Calculated properties

* amorphous InGaZnO4 surface with 6.9 OH groups per nm², band of the O-H stretch of OH bonded to Ga and In (one mode per cell) at the reacting site before the step O-H* + Si2Cl6 → O-Si(SiCl3)Cl2* + HCl (SiCl3 = trichlorosilyl), 1.2 nm² cell: DFT-PBEsol (remark: such values missed their lab check in r2SCAN+rVV10; one small patch, and a learned potential made the glass) harmonic frequency 3670 1/cm